a collision-limit estimate on CCSD(T)//PBE0-D3(BJ) predicts that the gas-phase reaction SnF4(AsH3) → SnF4 + AsH3 (remark: not checked against measurements; at the collision or kT/h limit) has a maximum possible log10 k∞ at 300 °C, k∞ in s⁻¹ of 13.1 and a maximum possible log10 k∞ at 400 °C, k∞ in s⁻¹ of 13.1. a collision-limit estimate on ωB97M(2)//PBE0-D3(BJ) predicts that the gas-phase reaction Co(C2H4)(CO)2(NO) → Co(C2H4)(CO)(NO) + CO (remark: not checked against measurements; the functionals disagree widely; far from the other functionals) has a maximum possible log10 k∞ at 200 °C, k∞ in s⁻¹ of -2.5, a maximum possible log10 k∞ at 300 °C, k∞ in s⁻¹ of 1.0 and a maximum possible log10 k∞ at 400 °C, k∞ in s⁻¹ of 3.5. a collision-limit estimate on ωB97M(2)//PBE0-D3(BJ) gives the gas-phase reaction Ir(EtCp)(cod) → Ir(cod) + EtCp (cod: 1,5-cyclooctadiene) (remark: not checked against measurements; far from the other functionals) a maximum possible log10 k∞ at 200 °C, k∞ in s⁻¹ of -35.6, a maximum possible log10 k∞ at 300 °C, k∞ in s⁻¹ of -25.6 and a maximum possible log10 k∞ at 400 °C, k∞ in s⁻¹ of -18.6. a collision-limit estimate on ωB97M(2)//PBE0-D3(BJ) predicts that the gas-phase reaction Ir(dmamp)3 → Ir(dmamp)2 + dmamp (dmamp: 1-dimethylamino-2-methyl-2-propoxo) (remark: not checked against measurements; the functionals disagree widely) has a maximum possible log10 k∞ at 200 °C, k∞ in s⁻¹ of -2.4, a maximum possible log10 k∞ at 300 °C, k∞ in s⁻¹ of 2.0 and a maximum possible log10 k∞ at 400 °C, k∞ in s⁻¹ of 5.0.